formula & space group & case & theory & remark & result \\
\hline
bare NiSi(010), in the setting Pnma, whose b is the shortest axis & - & F atom (bonded to Mo, and to Si of the surface; one of 2 alike) of intact adsorbed MoF6, coverage 0.89 per nm² & RPBE ΔSCF on r2SCAN+rVV10 geometries & not checked against measurements; the thin slab distorts; the surface is metastable, as it has a lower form; partly dissociated, with a bond stretched by over 18%; at best metastable, as a reacted form is lower & BE(F 1s) + Φ(adsorbate-free surface) − BE(F 1s, F bonded to Mo in MoF$_{6}$ gas) -2.48 eV \\
β-silicon nitride & P6$_{3}$/m & antimony-for-nitrogen substitution ($\mathrm{Sb_{N}}$), charge -3, spin 1/2, on the N site with 3 Si at a mean 1.74 Å, about C1 symmetry, nucleus: Sb with 3 Si at 2.39 to 2.69 Å, part of the defect and with the most spin & PBEsol on HSE06 geometries & this charge is never the stable one; the isotropic part lacks core polarization; in a test radical the isotropic part was over 25% off the all-electron value & ¹²¹Sb isotropic hyperfine parameter a -54.5 MHz; ¹²¹Sb dipolar hyperfine coupling T (A∥ = a$_{iso}$ + 2T) 244 MHz \\
gas-phase dissociative ionization e⁻ + AlMe(NEtMe) → AlMe + NEtMe⁺ (rearranged) + 2 e⁻ & - & - & B2GP-PLYP-D3(BJ)//ωB97X-D3(BJ) & not checked against measurements & 0 K thermochemical threshold energy 7.58 eV \\
atomic O on the (2×1)-reconstructed germanium (100) surface whose dimers each carry one SH and one H, with SH always on the same side of the row & - & coverage 0.78 per nm² & rev-vdW-DF2//r2SCAN+rVV10 & not checked against measurements; a bond of the surface opens & E$_{slab}$+ads − E$_{slab}$ − E$_{ads}$,free -5.54 eV; binding energy relative to ½ O$_{2}$ (negative = more stable than ½ O$_{2}$) -2.46 eV \\
Cu(P(CH$_{3}$)$_{3}$)(acac)* → Cu(acac)* + P(CH$_{3}$)$_{3}$* on the Cu(111) surface & - & acac: acetylacetonate & optB88-vdW//rev-vdW-DF2 & the same calculation in rev-vdW-DF2 missed its lab check & activation energy from the adsorbed reactant 0.39 eV; TS energy vs. gas-phase reactant -1.62 eV \\
Br/Au(100) with 5.9 Br atoms nm⁻² adsorbed on the originally clean surface & - & reaction 1/2 Br2(g) → Br(surface), 1.34 nm² cell & rev-vdW-DF2//r2SCAN+rVV10 & r2SCAN+rVV10 missed its lab check & average reaction energy from zero to this coverage -1.21 eV; ΔE$_{r}$ averaged over the coverage interval starting at 3.0 nm⁻² and ending at this coverage -1.14 eV \\
H_i in a-In$_{2}$O$_{3}$ & - & 180-atom sample no. 3, Fermi level at the conduction band minimum, against ½H2 & HISS & a learned potential made the glass; the activation energy is too high, to judge by measurements; the highest saddle's energy is only estimated & E$_{f}$ + E$_{m}$ (lowest formation energy, long-range migration barrier), q = +1 -0.01 eV \\
gas-phase reaction As(NMe2)3 + NH3 → As(NH2)(NMe2)2 + HNMe2 & - & - & transition-state theory on CCSD(T)//PBE0-D3(BJ) & not checked against measurements; the barrier from the reactants' complex may be much higher & base-10 logarithm of the per-molecule reaction rate in s⁻¹ at 200 °C and p(co-reactant) = 100 Pa -13.1; base-10 logarithm of the per-molecule reaction rate in s⁻¹ at 300 °C and p(co-reactant) = 100 Pa -10.4; base-10 logarithm of the per-molecule reaction rate in s⁻¹ at 400 °C and p(co-reactant) = 100 Pa -8.5 \\
AlMe2Cl adsorbed on α-cristobalite SiO2(101) with 2.4 OSiMe3 and 2.4 OH per nm² & - & coverage 0.61 per nm², intact & r2SCAN+rVV10 & not checked against measurements; distant slab atoms move, so it may depend on the cell's size; one of several forms of this termination & adsorption energy with respect to 1/2 (AlMe2Cl)2(g) -0.50 eV \\
boron arsenide & F$\bar{4}$3m & substitutional Sb solute on the As site at a coherent (111) twin boundary, a rotation twin, charge 0 & r2SCAN (VASP) & - & defect relaxation volume away from the fault, in the bulk-like region 8.2 Å³ \\
ruthenium aluminide & Pm$\bar{3}$m & nitrogen trapped by the aluminum vacancy, N next to 1 Al and 4 Ru, one Ru atom moved from its own site to a site of Al, including the vacancy's formation, N taken from NH3 with release of H2, removed Al referred to the pure element & PBEsol on rescaled r2SCAN geometries & not checked against measurements & solution energy without ZPE correction 4.81 eV; ZPE-corrected solution energy (ZPE from r2SCAN) 4.41 eV \\
dipolar dissociation (DD) channel e⁻ + Cl$_{2}$O → Cl⁻ + [ClO]⁺ + e⁻ (gas phase) & - & - & B2GP-PLYP-D3(BJ)//ωB97X-D3(BJ) & not checked against measurements & 0 K thermochemical threshold energy 8.58 eV \\
beta-gallium oxide & - & carbon interstitial defect ($\mathrm{C_{i}}$), charge 0, at a 3-fold site of O, C1 symmetry & r2SCAN meta-GGA & - & carbon–oxygen bond distance in the defect center 1.255 Å; total spin moment m$_{spin}$ 0 μ_B \\
wurtzite GaN & P63mc & S on N's site, charge +1, no free-carrier scattering, 1e20 defects/cm³, averaged over directions & r2SCAN + T-matrix and Boltzmann transport & this method missed its lab check on dopants that give free carriers & κ$_{L}$ (300 K, defect mass perturbation only) 231 W m-1 K-1 \\
α-AlF$_{3}$(01$\bar{1}$2), 5c site & - & ligand transfer F* + AlCl3 → Cl* + AlFCl2, which hands Cl to a top Al atom (originally bonded to 5 F), 1.92 nm² cell & ωB97M-V//r2SCAN+rVV10 & not checked against measurements & reactant adsorption energy before reaction (negative means binding) -2.79 eV \\
clean (111) facet of Cu$_{2}$O & - & ordered monolayer of the carboxylic acid C13H10O2 (R-COOH → RCOO* + H*, R = biphenyl-4-yl, H* on a surface anion), 3.23 molecules per nm², 1 per cell & optB88-vdW on rev-vdW-DF2 geometries & not checked against measurements; a non-stoichiometric surface may be more stable; protons moved, so the layer isn't quite the equation's product; includes a rearrangement of the surface & average reaction energy per adsorbate (uncoated surface and gas as reference, negative = favourable) -2.47 eV \\